First-principles data

formula & space group & case & functional & ionization potential [eV] \\
\hline
monoclinic WBi$_{2}$O$_{6}$(20-1) surface & C2/m & outermost layer 2 O, subsurface O, from the bulk band edges & r2SCAN & 6.78 \\
monoclinic GaMnLa$_{2}$O$_{6}$(010) surface & P2$_{1}$/c & outermost layer 2 O, subsurface La, from the bulk band edges & HSE06 & 5.54 \\
cubic RhSbS(210) surface & P2$_{1}$3 & outermost layer S, subsurface S and 2 Rh, from the bulk band edges & r2SCAN & 5.38 \\
monoclinic Cd$_{2}$Mg$_{2}$Te$_{3}$Se(101) surface & C2 & outermost layer Cd2Mg2Te3Se, subsurface Cd2Mg2Te3Se, from the bulk band edges & HSE06 & 6.13 \\
tetragonal Si$_{2}$BAs(001) surface & I-42d & outermost layer half a layer of BAs, subsurface 2 Si, from the bulk band edges & r2SCAN & 5.06 \\
tetragonal La$_{5}$Li$_{5}$Si$_{4}$N$_{12}$(110) surface & P-4b2 & outermost layer half a layer of La$_{4}$N$_{4}$, subsurface N, from the bulk band edges & r2SCAN & 3.47 \\
orthorhombic Zn$_{3}$MgO$_{4}$(110) surface & Pmn2$_{1}$ & outermost layer ZnO, subsurface ZnO, ZnO and MgO, from the bulk band edges & r2SCAN & 6.46 \\
Ni9O10 & P-1 & (1-11) surface, ending in O over Ni, O, Ni, O and Ni, from the bulk band edges & r2SCAN+U & 5.72 \\
tetragonal Fe$_{2}$Ba$_{3}$O$_{5}$Te(001) surface & P4/mmm & outermost layer half a layer of Te, subsurface Ba, from the bulk band edges & r2SCAN & 5.67 \\
orthorhombic ZnCdMg$_{14}$O$_{16}$(100) surface & Pmmm & outermost layer Mg$_{8}$O$_{8}$, subsurface Mg$_{6}$CdZnO$_{8}$, from the bulk band edges & r2SCAN & 4.04 \\
tetragonal Ti$_{2}$Sr$_{2}$As$_{2}$OF$_{2}$(103) surface & I4/mmm & outermost layer TiO, subsurface As, from the bulk band edges & r2SCAN & 3.06 \\
RbLiF2 & C2/c & (110) surface, ending in LiF over RbF, from the bulk band edges & r2SCAN & 7.70 \\
trigonal LaGeBO$_{5}$(10-10) surface & P3$_{1}$ & outermost layer O, subsurface O, LaGe and O, from the bulk band edges & r2SCAN & 7.59 \\
Na2O2·8H2O & C2/c & (001) surface, ending in OH (out of O2H3) over O2H3, from the bulk band edges & HSE06 & 5.87 \\
triclinic C$_{2}$H$_{6}$K$_{3}$O$_{8}$P(100) surface & P-1 & outermost layer H, subsurface half a layer of O and K, from the bulk band edges & HSE06 & 5.93 \\
trigonal Ru$_{2}$SrO$_{6}$(0001) surface & P-31m & outermost layer half a layer of Sr, subsurface 3 O, from the bulk band edges & r2SCAN & 3.68 \\
orthorhombic Cd$_{4}$Te$_{3}$S(100) surface & Pmn2$_{1}$ & outermost layer Cd$_{2}$TeS, subsurface Cd, from the bulk band edges & r2SCAN+rVV10 & 5.57 \\
T-CuLa$_{2}$O$_{4}$(101) surface & I4/mmm & outermost layer CuO, subsurface O, from the bulk band edges & r2SCAN & 4.65 \\
VP2O7 & Fdd2 & (100) surface, ending in O over P, from the bulk band edges & HSE06 & 9.27 \\
Gd4Al4O11 & Pm & (010) surface, ending in half a plane of Gd2O over 2 O, from the bulk band edges & HSE06 & 2.53 \\
Cu2InGaSe4 & I-42m & (001) surface, ending in half a plane of Cu over 2 Se, from the bulk band edges & r2SCAN & 4.73 \\
tetragonal VCu$_{3}$O$_{4}$(001) surface & I-42m & outermost layer half a layer of Cu, subsurface 2 O, from the bulk band edges & r2SCAN & 4.35 \\
monoclinic MnNaF$_{4}$(010) surface & P2$_{1}$/c & outermost layer F, subsurface F and NaMn, from the bulk band edges & r2SCAN+U & 7.73 \\
monoclinic Mo$_{2}$HfO$_{8}$(110) surface & C2/c & outermost layer O, subsurface half a layer of Mo, O, O, 2 O and MoO, from the bulk band edges & HSE06 & 10.72 \\